Simulation summary

| Compound | Space group | System | Theory | Remark | Result |
|---|---|---|---|---|---|
| monoclinic Mg3Al2N4 | C2/c | under biaxial strain of -2.25% in the (010) plane | DFT (PBEsol) | - | total (electronic + ionic) dielectric constant 14.9 |
| tetragonal HfSnSi2O8 | I-4m2 | (001) biaxial strain, ε∥ = -3.6%, ε⊥ = 0 | DFT (PBE) | - | minimum optical phonon frequency ω_min at the Γ point (imaginary modes negative) 65.05 cm⁻¹ |
| orthorhombic Fe2OSe | Cmmm | - | hybrid DFT (HSE06) | - | magnetic moment per atom 0.00 μ_B/atom |
| Nb2C | P-3m1 | - | PET-OMAD-S (machine-learned potential) | - | bulk elastic modulus 187 GPa |
| tetragonal RhCu2 | I4/mmm | - | DFT (PBE) | - | density of states within about 0.2 eV of the Fermi energy 1.020 states/eV per atom; mean carrier speed at the Fermi energy 3.251 10⁵ m/s |
| Zn4InScO7 | P63/mmc | - | DFT (r2SCAN) | - | second-order elastic constant C33 241.7 GPa; second-order elastic constant C44 45.46 GPa |
| hexagonal WMo2N3 | P6_3/mmc | under biaxial strain of -0.8% in the (0001) plane | PET-OMat-S (machine-learned potential) | - | volume per atom 10.0 Å³ per atom |
| SiGe2N4 | I-42d | -1.5% biaxial strain in the (001) plane, other dimensions held | HSE06@PBE | - | calculated lowest direct bandgap 4.594 eV |
| trigonal TaSiC2 | P3m1 | - | DFT (PBE) | - | density of states within about 0.4 eV of the Fermi energy 0.189 states/eV per atom |
| rhombohedral Y6ScInN8 | R-3m | - | PET-OMat-S (machine-learned potential) | - | minimum optical phonon frequency ω_min at the Γ point (imaginary modes negative) 52.49 cm⁻¹ |
| monoclinic Si3CO8 | C2 | under biaxial strain of +0.75% in the (001) plane | PBE+D3 | - | electron effective mass 0.67 mₑ |
| wurtzite zinc monosulfide | P6_3mc | +2.4% [11-20] uniaxial strain, lateral dimensions fixed | DFT (PBEsol) | - | mean nearest-neighbor separation 2.335 Å; shortest S–neighbor distance in the first coordination shell 2.335 Å; first-shell S bond distance (max.) 2.343 Å |
| Zn8S7Se | Fmm2 | - | hybrid DFT (HSE06) | - | calculated bandgap energy 1.04 eV |
| monoclinic Cd7SeSTe5 | Cm | - | Stillinger-Weber (force field) | without LO-TO splitting | highest phonon wavenumber at q = 0 (without LO–TO splitting) 341 cm⁻¹ |
| orthorhombic CaTi2S4 | Imma | - | PET-OMat-S (machine-learned potential) | - | Debye characteristic temperature from elastic data 387.9 K |
| tetragonal LiHgH2 | P4/mmm | 10 GPa | DFT (LDA) | - | volume per atom 9.8 Å³ per atom |
| MgCu4S5 | I-4 | - | PET-MAD-S 1.6 (machine-learned potential) | - | bulk elastic modulus 83 GPa |
| CuInTe2 | R-3m | - | SevenNet-l3i5 (machine-learned potential) | - | minimum optical phonon frequency ω_min at the Γ point (imaginary modes negative) 35.33 cm⁻¹ |
| cubic Ge2Si | Fm-3m | cell parameters taken from Pt2Si | DFT (PBEsol) | - | calculated bandgap energy 0.00 eV |
| trigonal PdPt2 | P-3m1 | cell parameters taken from PdNi2 | DFT (PBEsol) | - | minimum optical phonon frequency ω_min at the Γ point (imaginary modes negative) 121.6 cm⁻¹ |
| diamond-cubic elemental silicon | Fd-3m | 10 GPa | DFT (PBE) | - | enthalpy with the Pm-3m phase taken as zero -90.79 meV per atom |
| V3WO8 | P2/m | - | DFT (PBEsol) | - | mass density 6.368 g/cm^3; mean nearest-neighbor separation 1.907 Å; lattice constant a 4.631 Å; lattice parameter b 2.832 Å; cell parameter along the c axis 9.239 Å; lattice parameter β (conventional cell) 90.75 degrees |
| tetragonal HfZrO4 (hafnium zirconate) | P-4m2 | 6 GPa | DFT (PBE) | - | volume per atom 11.0 Å³ per atom |
| cubic IrSi (iridium monosilicide) | Pm-3m | - | DFT (PBE) | without LO-TO splitting | highest phonon wavenumber at q = 0 (without LO–TO splitting) 175 cm⁻¹ |